Computed values

Calculations on the reaction Ni(tmeda)Cl2* → Ni(CH3N(CH2)CH2CH2N(CH3)CH3)Cl2* + H* on Al/Ni-terminated NiAl(110) precovered with 6.1 Cl per nm² (1.64 nm² cell, tmeda: tetramethylethylenediamine) with optB88-vdW//rev-vdW-DF2 (remark: the same calculation in rev-vdW-DF2 missed its lab check on clean surfaces' barriers; the search may have missed a lower arrangement of the layer; the barrier may be too low, as DFT didn't follow the whole path; any barrier to entering the layer is left out) yield an energy of the transition state relative to the gas-phase reactant of -0.73 eV.

Calculations on F–H bond scission in adsorbed HF on Rh(111) with a F precoverage of 13.9 × 10^14 cm⁻² (supercell area of 1.01 nm²) with r²SCAN+rVV10//rev-vdW-DF2 (remark: the same calculation in rev-vdW-DF2 missed its lab check on clean surfaces' barriers; the slab's lower magnetic state isn't used) yield an energy of the transition state relative to the gas-phase reactant of 1.86 eV and an energy of the transition state less that on the clean surface, both relative to the gas of 1.60 eV.

Calculations on HCHO* dissociation into HCO* and H* on the Si-terminated C49-TiSi₂(021) surface (a < c < b) with rev-vdW-DF2 (remark: this method missed its lab check) yield an energy of the transition state relative to the gas-phase reactant of -0.83 eV.

With RPBE//rev-vdW-DF2, we obtain for the surface reaction SiBr₂(CH₃)₂_ads → SiBr₂CH₃_ads + CH₃_ads over Mo(110) (remark: the path may rise further; only an estimate, as no saddle converged; further bonds break past the saddle; the top lies below the separated reactants or products) an energy of the transition state relative to the gas-phase reactant of 0.42 eV.